First-principles data

| crystal | system | functional | remark | oxygen-17 quadrupolar coupling C_Q [MHz] | η (EFG) |
|---|---|---|---|---|---|
| amorphous InGaZnO4 of low density (5.24 g/cm³) | O atom (bonded to 1 In, 1 Ga and 1 Zn; 3.35 Å from the defect) at an O vacancy holding one H (charge -1; as H on metal; the missing O was bonded to 2 In and 2 Zn; nearest metals In at 1.7 Å, Zn at 1.8 Å, In at 2.1 Å, Zn at 2.3 Å and Ga at 3.4 Å) | r2SCAN | such values missed their lab check; a learned potential made the glass; it may ionize in a larger cell; metals trap two of the electrons, and in HSE06 such forms are almost never as stable as charge +1; the sign means little, as η is near 1 | -3.19 | 0.96 |
| amorphous Ga-Zn mixed oxide with a molar Ga-to-Zn ratio of 5:1 | O atom (of a hydroxyl; neighbours Ga at 1.82 Å (which has 4 O), Ga at 1.97 Å (6 O); H at 0.979 Å; 0.98 Å from the defect) at interstitial H (charge +1; as a hydroxyl; nearest metals Ga at 2.3 Å, Ga at 2.4 Å, Ga at 2.5 Å, Ga at 2.5 Å and Ga at 3.1 Å) | r2SCAN | such values missed their lab check; a learned potential made the glass | -5.93 | 0.75 |